Calculated properties

Calculations on ordered SrIn$_{0.5}$Ga$_{0.5}$ (P4/mmm, tetragonal) with r2SCAN yield a Re(ε) at 633 nm of -7.5 and an imaginary relative permittivity (2nk) at 633 nm of 11.
With r2SCAN, we obtain for Zn$_2$CuCa$_8$ (C2/m, monoclinic) an incompressibility of 24 GPa.